First-principles data

r²SCAN gives MgAgGa4 in P2/m, #10 a reflectivity at 450 nm of 84 %, a reflectivity at 550 nm of 82 %, a reflectivity at 633 nm of 81 % and a reflectivity at 650 nm of 81 %.

r²SCAN gives Ba4AgIn2 in I4/mmm a reflectivity at 450 nm of 40 %, a reflectivity at 550 nm of 45 %, a reflectivity at 633 nm of 51 % and a reflectivity at 650 nm of 51 %.

r²SCAN predicts that RhAuSn4 in Pbam, #55 has a reflectivity at 450 nm of 62 %, a reflectivity at 550 nm of 63 %, a reflectivity at 633 nm of 62 % and a reflectivity at 650 nm of 62 %.

r²SCAN gives Ca3Cd2Tl in Cmmm, #65 a reflectivity at 450 nm of 58 %, a reflectivity at 550 nm of 55 %, a reflectivity at 633 nm of 60 % and a reflectivity at 650 nm of 61 %.

r²SCAN predicts that ScHf3Al8 in R3m, #160 has a reflectivity at 450 nm of 60 %, a reflectivity at 550 nm of 62 %, a reflectivity at 633 nm of 60 % and a reflectivity at 650 nm of 60 %.

r²SCAN predicts that Ir4PdB4 in P-1 has a reflectivity at 450 nm of 43 %, a reflectivity at 550 nm of 46 %, a reflectivity at 633 nm of 47 % and a reflectivity at 650 nm of 47 %.

r²SCAN gives TiV2 in P6_3/mmc, #194 a reflectivity at 450 nm of 56 %, a reflectivity at 550 nm of 62 %, a reflectivity at 633 nm of 63 % and a reflectivity at 650 nm of 64 %.

r²SCAN predicts that TbPdGe2 in Immm, #71 has a reflectivity at 450 nm of 49 %, a reflectivity at 550 nm of 51 %, a reflectivity at 633 nm of 53 % and a reflectivity at 650 nm of 53 %.

r²SCAN gives Ca4Ag2Ge in R-3m a reflectivity at 450 nm of 55 %, a reflectivity at 550 nm of 64 %, a reflectivity at 633 nm of 60 % and a reflectivity at 650 nm of 59 %.

r²SCAN predicts that Y3Mg2Au3Cd in Amm2, #38 has a reflectivity at 450 nm of 55 %, a reflectivity at 550 nm of 62 %, a reflectivity at 633 nm of 61 % and a reflectivity at 650 nm of 59 %.

r²SCAN predicts that indium in Cmcm, #63 has a reflectivity at 450 nm of 90 %, a reflectivity at 550 nm of 90 %, a reflectivity at 633 nm of 89 % and a reflectivity at 650 nm of 89 %.

r²SCAN predicts that Ni3PdAl4 in P4/mmm, #123 has a reflectivity at 450 nm of 45 %, a reflectivity at 550 nm of 31 %, a reflectivity at 633 nm of 34 % and a reflectivity at 650 nm of 39 %.

r²SCAN predicts that Cu4PdS4 in I-42m, #121 has a reflectivity at 450 nm of 26 %, a reflectivity at 550 nm of 30 %, a reflectivity at 633 nm of 60 % and a reflectivity at 650 nm of 61 %.

r2SCAN+rVV10 gives In2Po3 in Imm2 a reflectivity at 450 nm of 37 %, a reflectivity at 550 nm of 40 %, a reflectivity at 633 nm of 40 % and a reflectivity at 650 nm of 39 %.

r²SCAN gives TiWB in Fmmm a reflectivity at 450 nm of 52 %, a reflectivity at 550 nm of 55 %, a reflectivity at 633 nm of 52 % and a reflectivity at 650 nm of 52 %.

r²SCAN gives LaY2Mg3Ir3 in Amm2, #38 a reflectivity at 450 nm of 55 %, a reflectivity at 550 nm of 54 %, a reflectivity at 633 nm of 56 % and a reflectivity at 650 nm of 57 %.

r²SCAN predicts that Ce2Ir3Cu in R-3m, #166 has a reflectivity at 450 nm of 60 %, a reflectivity at 550 nm of 60 %, a reflectivity at 633 nm of 60 % and a reflectivity at 650 nm of 61 %.

r²SCAN gives Ta3Nb3Rh2 in R32 a reflectivity at 450 nm of 67 %, a reflectivity at 550 nm of 66 %, a reflectivity at 633 nm of 65 % and a reflectivity at 650 nm of 66 %.

r2SCAN+U predicts that half-doped LSMO in I-42m, #121 has a reflectivity at 450 nm of 8 %, a reflectivity at 550 nm of 18 %, a reflectivity at 633 nm of 24 % and a reflectivity at 650 nm of 24 %.

r²SCAN predicts that Y2Ni4ZnGe3 in P-4m2 has a reflectivity at 450 nm of 43 %, a reflectivity at 550 nm of 50 %, a reflectivity at 633 nm of 54 % and a reflectivity at 650 nm of 54 %.

r²SCAN gives PrPtGa in Pnma a reflectivity at 450 nm of 45 %, a reflectivity at 550 nm of 49 %, a reflectivity at 633 nm of 55 % and a reflectivity at 650 nm of 57 %.

r2SCAN+rVV10 predicts that La5Se5S in C2/m, #12 has a reflectivity at 450 nm of 15 %, a reflectivity at 550 nm of 16 %, a reflectivity at 633 nm of 9 % and a reflectivity at 650 nm of 8 %.

r2SCAN+rVV10 gives La6PtSe2S3 in C2/m, #12 a reflectivity at 450 nm of 17 %, a reflectivity at 550 nm of 14 %, a reflectivity at 633 nm of 40 % and a reflectivity at 650 nm of 44 %.

r²SCAN gives Cu2Zn2Ga in C2/m, #12 a reflectivity at 450 nm of 72 %, a reflectivity at 550 nm of 74 %, a reflectivity at 633 nm of 75 % and a reflectivity at 650 nm of 75 %.

r²SCAN gives Ni20Zn3B6 in Fm-3m a reflectivity at 450 nm of 45 %, a reflectivity at 550 nm of 59 %, a reflectivity at 633 nm of 63 % and a reflectivity at 650 nm of 64 %.

r²SCAN predicts that ScNiSi2 in Cmcm has a reflectivity at 450 nm of 48 %, a reflectivity at 550 nm of 49 %, a reflectivity at 633 nm of 46 % and a reflectivity at 650 nm of 46 %.

r²SCAN gives La2Au3Sb in Fmmm, #69 a reflectivity at 450 nm of 43 %, a reflectivity at 550 nm of 45 %, a reflectivity at 633 nm of 48 % and a reflectivity at 650 nm of 49 %.

r²SCAN gives YPdAuIn in F-43m, #216 a reflectivity at 450 nm of 26 %, a reflectivity at 550 nm of 67 %, a reflectivity at 633 nm of 73 % and a reflectivity at 650 nm of 74 %.

r²SCAN predicts that V4GaGeN2 in P-6m2, #187 has a reflectivity at 450 nm of 47 %, a reflectivity at 550 nm of 49 %, a reflectivity at 633 nm of 49 % and a reflectivity at 650 nm of 51 %.

r²SCAN gives Sc3Au4Al2 in C2/m a reflectivity at 450 nm of 45 %, a reflectivity at 550 nm of 51 %, a reflectivity at 633 nm of 54 % and a reflectivity at 650 nm of 54 %.

r2SCAN+rVV10 gives Ca2EuAsCl3 in P4/mmm a reflectivity at 450 nm of 17 %, a reflectivity at 550 nm of 18 %, a reflectivity at 633 nm of 16 % and a reflectivity at 650 nm of 16 %.

r2SCAN+rVV10 predicts that CaLa3As4 in Pm-3m has a reflectivity at 450 nm of 27 %, a reflectivity at 550 nm of 26 %, a reflectivity at 633 nm of 25 % and a reflectivity at 650 nm of 26 %.